DFT results

amorphous Si3N4 with NH2 and NH surface densities of 4.3 and 4.3 nm⁻², etch step (*N)2(*NH)Si(NH2) + HF(g) + NH3(g) → (*N)2(*NH)SiF + NH3(g) + NH3(g) (HF replacing NH2, with NH3 as the proton's relay), Si center with Si-N distances of 1.71, 1.71, 1.81 and 1.85 Å before reaction, 1.71 Å bond cleaved, 1.16 nm² simulation cell; RPBE//r2SCAN+rVV10 (remark: not checked against measurements; a proton is already shared or passed in the adsorbed state; one patch of a glass that a learned potential made; one site of one small amorphous model; the surface is metastable, as it has a lower form); E(slab with both reactants co-adsorbed) − E(slab) − ΣE(isolated molecules) -0.92 eV
NH2-terminated α-cristobalite SiO2(101) at 4.9 NH2 nm⁻², etch step (*O)3Si(NH2) + HF(g) + HF(g) → (*O)3SiF + HF(g) + NH3(g) (HF replacing NH2, with a second HF as the proton's relay), A_cell = 1.63 nm²; HSE06-D3(BJ)//r2SCAN+rVV10 (remark: not checked against measurements; the surface is metastable, as it has a lower form); E(slab with both reactants co-adsorbed) − E(slab) − ΣE(isolated molecules) -1.40 eV; E_rxn (non-interacting products minus non-interacting reactants) -0.61 eV; reaction energy from separated reactants to separated products at the most favorable site found -0.76 eV; reaction energy from separated reactants to adsorbed products -1.41 eV; energy to remove the two co-adsorbed product molecules to the gas phase 0.80 eV